formula, case, method, piezoelectric tensor component e33 at fixed internal coordinates [C/m2], ionic contribution to the piezoelectric coefficient e33 [C/m2], clamped-ion elastic modulus C33 [GPa]
"C-substituted o-Hf0.5Zr0.5O2 (Pca2₁, polar) with C on 3.12% of anion sites and compensating vacancies on 3.12% of O sites", "fully relaxed, one Hf16Zr16C2O60 special quasirandom structure (SQS), single-domain, x_1 along the long axis and x_3 along P, with P referenced to fluorite", r2SCAN+rVV10, 0.57, -1.38, 441